{"compound": "gaseous MoI5⁺", "system": "triplet, rearranged, cation of: molybdenum pentaiodide", "method": "r2SCAN-D4//ωB97X-D3(BJ)", "remark": "the singlet is spin-contaminated, so the true gap is probably about twice this; a ground state's spin is unsure", "E(singlet) − E(triplet) [eV]": 0.05}
{"compound": "gaseous PtOBr2", "system": "name: dibromooxoplatinum", "method": "ωB97M-V//ωB97X-D3(BJ)", "remark": "the singlet is spin-contaminated, so the true gap may differ much; a ground state's spin is unsure", "E(singlet) − E(triplet) [eV]": 0.09}
{"compound": "gaseous IrCl(NH2)⁺", "system": "triplet, cation of: amidochloroiridium", "method": "r2SCAN-D4//ωB97X-D3(BJ)", "remark": "the singlet is spin-contaminated, so the true gap is probably about twice this", "E(singlet) − E(triplet) [eV]": 0.23}
{"compound": "gaseous Zr(OH)⁻", "system": "triplet, anion of: hydroxozirconium", "method": "ωB97M-V//ωB97X-D3(BJ)", "remark": "the singlet is spin-contaminated, so the true gap is probably about twice this", "E(singlet) − E(triplet) [eV]": 0.29}
{"compound": "gaseous PtF6", "system": "name: platinum hexafluoride", "method": "r2SCAN-D4//ωB97X-D3(BJ)", "remark": "the singlet is spin-contaminated, so the true gap is probably about twice this", "E(singlet) − E(triplet) [eV]": 0.14}
{"compound": "gaseous MoOClBr", "system": "name: bromochlorooxomolybdenum", "method": "PBE0-D3(BJ)//ωB97X-D3(BJ)", "remark": "the singlet is spin-contaminated, so the true gap is probably about twice this", "E(singlet) − E(triplet) [eV]": 0.29}
{"compound": "gaseous MoO(OMe)⁺", "system": "triplet, cation of: methoxooxomolybdenum", "method": "ωB97M-V//ωB97X-D3(BJ)", "remark": "the singlet is spin-contaminated, so the true gap is probably about twice this", "E(singlet) − E(triplet) [eV]": 0.32}
{"compound": "gaseous ReMe3", "system": "name: trimethylrhenium", "method": "r2SCAN-D4//ωB97X-D3(BJ)", "remark": "the singlet is spin-contaminated, so the true gap is probably about twice this", "E(singlet) − E(triplet) [eV]": 0.38}
{"compound": "gaseous GeMe⁻", "system": "triplet, anion of: methylgermanium", "method": "ωB97M-V//ωB97X-D3(BJ)", "remark": "the singlet is spin-contaminated, so the true gap is probably about twice this", "E(singlet) − E(triplet) [eV]": 0.21}
{"compound": "gaseous FeCpCl(CO)", "system": "name: carbonylchloro(cyclopentadienyl)iron", "method": "r2SCAN-D4//ωB97X-D3(BJ)", "remark": "the singlet is spin-contaminated, so the true gap may differ much; a ground state's spin is unsure", "E(singlet) − E(triplet) [eV]": 0.08}
{"compound": "gaseous TiH⁺", "system": "triplet, cation of: titanium monohydride", "method": "PBE0-D3(BJ)//ωB97X-D3(BJ)", "remark": "the singlet is spin-contaminated, so the true gap is probably about twice this", "E(singlet) − E(triplet) [eV]": 0.52}
{"compound": "gaseous Ir(PF3)⁺", "system": "triplet, cation of: (trifluorophosphine)iridium", "method": "ωB97M-V//ωB97X-D3(BJ)", "remark": "the singlet is spin-contaminated, so the true gap is probably about twice this", "E(singlet) − E(triplet) [eV]": 0.22}
{"compound": "gaseous VO(NH2)2⁻", "system": "triplet, anion of: diamidooxovanadium", "method": "B2GP-PLYP-D3(BJ)//ωB97X-D3(BJ)", "remark": "the singlet is spin-contaminated, so the true gap may differ much", "E(singlet) − E(triplet) [eV]": 0.32}
{"compound": "gaseous RuH(CO)⁺", "system": "triplet, cation of: carbonylhydridoruthenium", "method": "B2GP-PLYP-D3(BJ)//ωB97X-D3(BJ)", "remark": "the singlet is spin-contaminated, so the true gap is probably about twice this", "E(singlet) − E(triplet) [eV]": 0.31}
{"compound": "gaseous VO(OMe)", "system": "name: methoxooxovanadium", "method": "B2GP-PLYP-D3(BJ)//ωB97X-D3(BJ)", "remark": "the singlet is spin-contaminated, so the true gap is probably about twice this", "E(singlet) − E(triplet) [eV]": 0.34}
{"compound": "gaseous MoOF2", "system": "name: difluorooxomolybdenum", "method": "PBE0-D3(BJ)//ωB97X-D3(BJ)", "remark": "the singlet is spin-contaminated, so the true gap is probably about twice this", "E(singlet) − E(triplet) [eV]": 0.29}
{"compound": "gaseous RuH3⁺", "system": "triplet, rearranged, cation of: ruthenium trihydride", "method": "B2GP-PLYP-D3(BJ)//ωB97X-D3(BJ)", "remark": "the singlet is spin-contaminated, so the true gap is probably about twice this", "E(singlet) − E(triplet) [eV]": 0.31}
{"compound": "gaseous Rh(C5Me5)", "system": "name: (pentamethylcyclopentadienyl)rhodium", "method": "PBE0-D3(BJ)//ωB97X-D3(BJ)", "remark": "the singlet is spin-contaminated, so the true gap is probably about twice this", "E(singlet) − E(triplet) [eV]": 0.24}
{"compound": "gaseous WF(NH2)", "system": "name: amidofluorotungsten", "method": "r2SCAN-D4//ωB97X-D3(BJ)", "remark": "the singlet is spin-contaminated, so the true gap is probably about twice this; a ground state's spin is unsure", "E(singlet) − E(triplet) [eV]": -0.10}
{"compound": "gaseous MoCl(CO)5⁺", "system": "triplet, cation of: pentacarbonylchloromolybdenum", "method": "B2GP-PLYP-D3(BJ)//ωB97X-D3(BJ)", "remark": "the singlet is spin-contaminated, so the true gap is probably about twice this", "E(singlet) − E(triplet) [eV]": 0.19}
{"compound": "gaseous Mo(NtBu)(OH)⁺", "system": "triplet, cation of: (tert-butylimido)(hydroxo)molybdenum", "method": "PBE0-D3(BJ)//ωB97X-D3(BJ)", "remark": "the singlet is spin-contaminated, so the true gap is probably about twice this", "E(singlet) − E(triplet) [eV]": 0.35}
{"compound": "gaseous Ni(acac)⁻", "system": "triplet, anion of: (acetylacetonato)nickel", "method": "B2GP-PLYP-D3(BJ)//ωB97X-D3(BJ)", "remark": "the singlet is spin-contaminated, so the true gap is probably about twice this", "E(singlet) − E(triplet) [eV]": 0.19}
{"compound": "gaseous MoCl2(OMe)⁺", "system": "triplet, cation of: dichloro(methoxo)molybdenum", "method": "PBE0-D3(BJ)//ωB97X-D3(BJ)", "remark": "the singlet is spin-contaminated, so the true gap is probably about twice this", "E(singlet) − E(triplet) [eV]": 0.28}
{"compound": "gaseous Ta(NH2)2⁻", "system": "triplet, anion of: diamidotantalum", "method": "B2GP-PLYP-D3(BJ)//ωB97X-D3(BJ)", "remark": "the singlet is spin-contaminated, so the true gap is probably about twice this; spin-contaminated", "E(singlet) − E(triplet) [eV]": 0.15}
{"compound": "gaseous Nb(OEt)2⁺", "system": "triplet, cation of: diethoxoniobium", "method": "B2GP-PLYP-D3(BJ)//ωB97X-D3(BJ)", "remark": "the singlet is spin-contaminated, so the true gap is probably about twice this", "E(singlet) − E(triplet) [eV]": 0.36}
{"compound": "gaseous Ni(OAc)2", "system": "name: bis(acetato)nickel", "method": "r2SCAN-D4//ωB97X-D3(BJ)", "remark": "the singlet is spin-contaminated, so the true gap may differ much; a ground state's spin is unsure", "E(singlet) − E(triplet) [eV]": -0.06}
{"compound": "gaseous NbO⁻", "system": "triplet, anion of: niobium monoxide", "method": "B2GP-PLYP-D3(BJ)//ωB97X-D3(BJ)", "remark": "the singlet is spin-contaminated, so the true gap is probably about twice this; spin-contaminated", "E(singlet) − E(triplet) [eV]": 0.24}
{"compound": "gaseous MoF2Cl⁺", "system": "triplet, cation of: chlorodifluoromolybdenum", "method": "PBE0-D3(BJ)//ωB97X-D3(BJ)", "remark": "the singlet is spin-contaminated, so the true gap is probably about twice this", "E(singlet) − E(triplet) [eV]": 0.30}
{"compound": "gaseous ZrCl⁺", "system": "triplet, cation of: zirconium monochloride", "method": "ωB97M-V//ωB97X-D3(BJ)", "remark": "the singlet is spin-contaminated, so the true gap is probably about twice this", "E(singlet) − E(triplet) [eV]": 0.17}
{"compound": "gaseous CoCp(CO)(NH3)", "system": "name: ammine(carbonyl)(cyclopentadienyl)cobalt", "method": "B2GP-PLYP-D3(BJ)//ωB97X-D3(BJ)", "remark": "a ground state's spin is unsure; spin-contaminated", "E(singlet) − E(triplet) [eV]": -1.28}
{"compound": "gaseous RuH(PF3)⁺", "system": "triplet, cation of: hydrido(trifluorophosphine)ruthenium", "method": "r2SCAN-D4//ωB97X-D3(BJ)", "remark": "the singlet is spin-contaminated, so the true gap is probably about twice this", "E(singlet) − E(triplet) [eV]": 0.26}
{"compound": "gaseous Te(CF3)⁺", "system": "triplet, cation of: (trifluoromethyl)tellurium", "method": "B2GP-PLYP-D3(BJ)//ωB97X-D3(BJ)", "remark": "the singlet is spin-contaminated, so the true gap is probably about twice this", "E(singlet) − E(triplet) [eV]": 0.40}